DFT results

r²SCAN+U gives CrO6Ta2 [P-1] a mean Bader charge (Cr) of 1.63 e, a mean Bader charge (Ta) of 3.02 e and a mean Bader charge (O) of -1.28 e.